Simulation summary

Calculations on a (11-20)-oriented surface of CdZn3S2Se2 in P3m1 (film thickness 10.0 Å) with PET-OMat-S+D3(BJ) (machine-learned potential) yield a specific surface energy of 0.45 J/m².